Computed values

Task: estimate the WC result for Al3PAs2 (P3m1) (under biaxial strain of -2% in the (10-10) plane).
Answer: directionally averaged hole effective mass (harmonic mean) 0.286 m0